DFT results

Formula & Symmetry & System & Method & Remark & Result & expt. \\
\hline
Ni3O4 & Cmmm & - & PBEsol+DMFT & not the ground state & calculated band gap 0.0 eV & - \\
CaMg2As2O8 & P-3 & - & DFT-PBEsol & - & bulk modulus 80 GPa & - \\
ScInPbBr6 & P312 & - & DFT (r2SCAN) & - & calculated smallest direct gap 2.770 eV & - \\
BaCu2HfS4 & I222 & - & DFT (r2SCAN) & without LO-TO splitting & highest zone-center phonon 364 cm-1 & - \\
CsAuF6 & R-3m & -1% biaxial strain in the (0001) plane & DFT-PBEsol & - & energy relative to the unstrained cell 0.359 meV/atom; mean in-plane stress, positive in tension -0.315 GPa & - \\
GaAl3N3As & R3m & - & hybrid DFT (HSE06) & doubtful: it includes the strain energy of another functional's geometry & formation energy -0.7 eV/atom & - \\
alpha-lead(IV) oxide & Pbcn & - & DFT (LDA) & doubtful: it relaxed to a cell whose proportions differ from the given one's by over 8% & formation energy -1.1 eV/atom & formation enthalpy = -265.77 kJ/mol (α, orthorhombic, 298 K) \\
CaScLi2Ga2 & P-3m1 & under biaxial strain of +4.5% in the (0001) plane & hybrid DFT (HSE06) & - & volume 23 Å³/atom & - \\